* 4H-SiC (space group P6<sub>3</sub>mc), Cd substitutional on Si (Cd<sub>Si</sub>), 4H polytype, charge -1, spin 1/2, on the hexagonal site of Si, about C1 symmetry, nucleus: Si with 4 C at 1.84 to 1.89 Å, 1.84 Å from the atom with the most spin, mean of 2 alike: DD-PBE0 on HSE06 geometries (remark: the isotropic part lacks core polarization) isotropic ²⁹Si hyperfine parameter A<sub>iso</sub> 20.0 MHz, anisotropic HF interaction constant b for ²⁹Si (defined by A∥ = a + 2b) -0.18 MHz
* diamond cubic Si, Ge–Au defect pair (Ge<sub>Si</sub>–Au<sub>Si</sub>), charge 0, spin 3/2, about C3v symmetry, nucleus: Si with 4 Si at 2.36 Å, 5.94 Å from the atom with the most spin, mean of 6 alike: PBEsol on HSE06 geometries (remark: the ground state is unsure; the isotropic part lacks core polarization) isotropic ²⁹Si hyperfine parameter A<sub>iso</sub> -7.56 MHz, anisotropic HF interaction constant b for ²⁹Si (defined by A∥ = a + 2b) -1.47 MHz